At the r²SCAN+U level, CsCuRu2O8 (R-3) shows a density of states at the Fermi level of 0.34 per eV per atom.
According to r²SCAN+U, monoclinic CaMnCmTiO₆ (Pc) has a zz component of the Ca electric-field-gradient tensor in its principal axis system of -2.37 ×10²¹ V/m², a η of the EFG at Ca of 0.51, a magnitude of e²qQ/h at the Ca site of 2.34 MHz, a highest nuclear quadrupole resonance frequency of calcium of 0.488 MHz, a zz component of the Mn electric-field-gradient tensor in its principal axis system of 5.50 ×10²¹ V/m² and a η of the EFG at Mn of 0.59.
According to r²SCAN+rVV10 shifted to the HSE06 gap, monoclinic C₂H₃Cl₃ (P2₁/c) has a n(0) of 1.68, an electronic contribution to the dielectric constant of 2.81, a 589 nm refractive index of 1.69, a zero-frequency electronic birefringence Δn(0) of 0.141, a birefringence at 589 nm of 0.149 and an Abbe number of 53.
According to DFT (r2SCAN), ScZr2Zn (I4/mmm) has a spectral width of the hyperbolic regime of 0.00 eV and a mean interband ε″ (800–2500 nm) of 47.
According to DFT (r2SCAN), tetragonal La₂MgSnC (P4/mmm) has a CIELAB lightness L* of 71, a CIE 1976 a* coordinate of 1, a CIE 1976 b* coordinate of -5 and a CIE 1976 a,b chroma of 5.
At the r²SCAN+rVV10 level, K2TlInBr6 (R3) shows a closest In–Br contact distance of 2.68 Å, a closest Tl–Br contact distance of 3.14 Å and a closest K–Br contact distance of 3.24 Å.
At the DFT (r2SCAN) level, tetragonal BaMgAl₃ (I4̄m2) shows an absorptive part of the interband relative permittivity at 3 eV of 18 and an absorptive part of the interband relative permittivity at 5 eV of 3.6.
At the DFT (r2SCAN) level, cubic RuPdZnAl (F4̄3m) shows a real part of the relative permittivity at 633 nm of -0.07 and an imaginary permittivity ε″ at 633 nm of 15.
At the DFT (r2SCAN) level, orthorhombic Y₂InSi₂ (Pbam) shows a Si–Si nearest-neighbor distance of 2.35 Å, a closest In–Si contact distance of 2.87 Å and a closest Y–Si contact distance of 2.93 Å.
According to r²SCAN+rVV10, Ba(SH)I (P63mc) has a closest H–S contact distance of 1.34 Å, a closest Ba–S contact distance of 3.12 Å and a closest H–I contact distance of 3.35 Å.
According to DFT (r2SCAN), cubic TiCo₄In (F4̄3m) has a Co–Co nearest-neighbor distance of 2.39 Å, a closest Ti–Co contact distance of 2.82 Å and a closest Co–In contact distance of 2.83 Å.
According to hybrid DFT (HSE06), CeMn3Cr4O12 (Im-3) has a calculated lowest direct bandgap of 2.98 eV.